Calculated properties

Formula	Symmetry	Functional	Remark	Result
RuCuAl2	Cmme	r2SCAN	elastically unstable	theoretical density 6.88 g/cm^3
Ba₂Au₃Zn₂	Cmcm, orthorhombic	r2SCAN	-	principal component of the electric field gradient at the zinc site 3.64 ×10²¹ V/m²; electric field gradient asymmetry η at the zinc nucleus 0.63; magnitude of e²qQ/h at the Zn site 10.7 MHz; highest zero-field quadrupole resonance frequency of the Zn nuclei 3.02 MHz
NiIrCl₆	P3̄1c, trigonal	r²SCAN+U+rVV10	-	net spin moment 0.12 μ_B/atom
Co4Be3B	P4/mmm	r2SCAN	-	net spin moment 0.00 μ_B/atom
Mo₅Rh₆Pd	Immm, orthorhombic	r2SCAN	-	Bader volume averaged over Mo sites 13.3 Å^3; Bader volume averaged over Rh sites 15.3 Å^3; Bader volume averaged over Pd sites 15.1 Å^3
LiSbF₆	R3̄, rhombohedral	r2SCAN	-	electron band mass 1.00 mₑ
Ba₃InCmS₆	R3̄c, rhombohedral	r²SCAN+rVV10	-	electron band mass 0.83 mₑ
Mo2NCl7	P-1	r²SCAN+U+rVV10	-	shear modulus G 6.0 GPa; Young's modulus E 15.5 GPa; ν 0.29; theoretical density 2.93 g/cm^3; bulk modulus of elasticity 11.5 GPa; A_U 1.2